DFT results

formula & space group & case & functional & volume per atom [Å³/atom] \\
\hline
SiTe2 (silicon ditelluride) & Pa-3, no. 205 & +1.6% uniaxial strain along [111] & PET-OMAD-S (machine-learned potential) & 25.6 \\